Se4Te2Ti3 (P3m1) was studied in r²SCAN+D3(BJ) (remark: without LO-TO splitting), where its highest Γ-point phonon frequency equals 316 cm⁻¹. Within WC, ordered Ga0.5Al0.5Sb (P3m1) (uniaxial [0001] strain of +2%) is found to have an atomic volume of 29.7 Å^3/atom. RuSi2Zr2 (Immm) was studied in MACE-MPA-0 (machine-learned potential), where its GH equals 87.38 GPa, its Young's modulus (Voigt–Reuss–Hill average) equals 222.7 GPa, its VRH Poisson's ratio equals 0.274, its longitudinal wave velocity of the polycrystalline aggregate equals 6.500 km s⁻¹, its transverse acoustic velocity vT in polycrystalline form equals 3.626 km s⁻¹ and its Debye temperature from elastic constants equals 467.7 K. Within MACE-MPA-0+D3(BJ) (machine-learned potential), ClMgO (C2/m) is found to have a lowest zone-center optical phonon frequency (negative if imaginary) of 54.73 cm⁻¹. AtH2Li3 (I4/mmm) was studied in r2SCAN, where its unit-cell parameter a equals 4.078 angstrom, its c-axis length equals 11.12 angstrom, its ρ equals 4.180 g/cm3, its average nearest-neighbour interatomic distance equals 2.262 angstrom and its mean nearest-neighbour (NN) distance of lithium for a coordination number of 2 equals 2.141 angstrom. FeSi-type AlPd ([110], [001] shear strain component = +1.5%) was studied in PBEsol (remark: without LO-TO splitting), where its highest Γ-point phonon frequency equals 347 cm⁻¹. Within r2SCAN, La6MnZnN2 (I4/mmm) is found to have a DOS near EF (about ±0.2 eV) of 0.733 states/eV per atom, a spin polarisation in the vicinity of the Fermi level of -28.47 % and a highest spin magnetic moment among all atomic sites of 4.557 μB. Within r²SCAN+SOC, C2HfZr2 (C2/m) is found to have a DOS near EF (about ±0.4 eV) of 0.412 states/eV per atom.